HSE gives Au5 Fr4 Rb1 (I4/m) a theoretical band gap of 2.2 eV. r2SCAN+rVV10 gives Al1 Cl9 Li6 (P-31m) a shear modulus of 21 GPa and a Young's modulus of 52 GPa. HSE gives β-Al2TiO5 a Young's modulus in HSE06 of 269 GPa, a shear modulus in HSE06 of 105 GPa, a bulk modulus in HSE06 of 204 GPa and a Young's modulus along the stiffest direction of 347 GPa. In experiments on Al2TiO5 (Cmcm), the Young's modulus is 18 GPa (300 to 1260 K, mean over range, likely microcracked ceramic). r2SCAN+rVV10 predicts that the (110) surface of HgInSbTe (Cmmm) has a surface energy of 0.1 J/m2. r²SCAN gives HfSe (P-6m2) a net magnetic moment of 0.0 μB/atom. r²SCAN gives Ge4 Ni1 (R-3m) a density of 6.09 g/cm³, an energy above competing phases of 93 meV/atom, a cohesive energy of 4.05 eV/atom and a states at Fermi level of 0.27 per eV per atom. GGA-PBEsol gives B1 Pd5 (P21/c) a logarithmic mean energy of the phonons that couple of 16.2 meV and a product of λ and the phonons' mean square energy of 61 meV². r²SCAN predicts that Mo1 Ni3 Ti4 (Pmma) has a bulk modulus of 163 GPa. r2SCAN+U gives Fe21 Ga7 O40 (C2) a formation energy of -1.8 eV/atom. r²SCAN gives chalcopyrite NaPN2 (I-42d) a shear modulus of 93 GPa and a Young's modulus of 229 GPa. r2SCAN+rVV10 predicts that B3 P1 S2 (R3m) has a formation energy of -0.4 eV/atom. r²SCAN gives Ag2 Cu2 Fe5 Na1 Se10 (I-4) a volume of 23 Å³/atom. r2SCAN+U+rVV10 gives F4 Sn1 V1 (P63/mmc) (remark: the magnetic order is undecided) a largest atomic moment of 1.58 μB, a magnetisation of 0.00 T, a size of the spin polarisation at Fermi level of 0.00 % and a lead of parallel spins over the best other order of 0.0 meV per magnetic atom. r²SCAN predicts that O3 Pb1 Tc1 (R-3c) has a formation energy of -1.5 eV/atom. PBEsol+DMFT at 600 K with a fixed double counting gives Rh3 Si5 Y2 (C2/c) a magnetic ions' share of the states at the poorer edge of the gap by DMFT, taken as 0 if there is no gap or a wide band sets it of 0.00 %. r²SCAN gives La1 Mn2 V1 (P4/nmm) (remark: the magnetic order is undecided) a largest atomic moment of 3.55 μB, a magnetisation of 0.16 T and a size of the spin polarisation at Fermi level of 10 %. a learned potential, on a structure that the potential relaxed and DFT didn't gives Cs2 O9 Se2 V1 (Cc) a volume by a learned potential, on a structure that it relaxed and DFT didn't of 17.54 Å³ per atom, a formation energy by a learned potential, on a structure that it relaxed and DFT didn't of -1.605 eV per atom and an energy above rivals by a learned potential, on a structure that it relaxed and DFT didn't of 21 meV per atom. r2SCAN+U predicts that Cr4 Nb1 Ni3 O12 (R3) (remark: the magnetic order is undecided) has a largest atomic moment of 2.39 μB, a magnetisation of 0.00 T and a lead of parallel spins over the best other order of -20.1 meV per magnetic atom. GGA-PBEsol predicts that B2 Ni1 Os4 Sc2 V1 (P4/mbm) has a density of 12.94 g/cm³, an energy above competing phases of -10 meV/atom and a states at Fermi level of 0.49 per eV per atom. r2SCAN+rVV10 gives Pd1 Sc1 Te3 (R-3m) a density of 6.64 g/cm³, an energy above competing phases of 34 meV/atom, a cohesive energy of 4.10 eV/atom and a states at Fermi level of 0.25 per eV per atom. r2SCAN+rVV10 predicts that Bi2MoO5 (P1) has a volume of 15 Å³/atom. HSE gives As2 Cl1 O10 Pr5 (C2/m) (remark: 4f levels left out) a theoretical band gap of 4.5 eV. GGA-PBEsol gives Ti3W4B8 (P42mc) a formation energy of -0.8 eV/atom. r2SCAN+rVV10 predicts that Ni4 P1 Se4 Y1 (P3m1) (remark: the magnetic order is undecided) has a largest atomic moment of 1.16 μB, a magnetisation of 0.08 T and a size of the spin polarisation at Fermi level of 13 %. r²SCAN predicts that K4GeO3(NH2)2 (P21/c) has a volume of 15 Å³/atom. r²SCAN gives Cr5C2Se (P-1) a volume of 12 Å³/atom. r²SCAN predicts that As2 C1 Ca5 (P21) has a theoretical least direct gap of 0.60 eV. r2SCAN+rVV10 predicts that Mg1 P2 Sn2 (R-3m) has a formation energy of -0.3 eV/atom. r2SCAN+rVV10 gives Br1 F1 Gd1 (P63mc) (remark: the magnetic order is undecided) a largest atomic moment of 7.12 μB, a magnetisation of 1.43 T and a lead of parallel spins over the best other order of 0.0 meV per magnetic atom. r2SCAN+rVV10 predicts that Mn2CrSbS6 (Cm) (remark: the magnetic order is undecided) has a net magnetic moment of 1.1 μB/atom. r²SCAN gives half-Heusler FeNiSb a largest atomic moment of 3.30 μB, a magnetisation of 0.00 T, a size of the spin polarisation at Fermi level of 0.00 % and a lead of parallel spins over the best other order of -109 meV per magnetic atom. As measured, it has a saturation moment per atom of 0.787 μB (C1_b half-Heusler). r²SCAN predicts that ZnMo2O6 (P321) has a theoretical band gap of 0.0 eV.